Calculated properties

trigonal Zr6N6Te2S (P-31m, no. 162) / r²SCAN / density ρ: 6.309 g/cm3 / mean nearest-neighbour distance: 2.324 Å / unit-cell edge length a: 6.371 Å / c-axis length: 6.878 Å / average bond length from Te to its 18 closest atoms: 3.346 Å / average bond length from S to its 18 closest atoms: 3.336 Å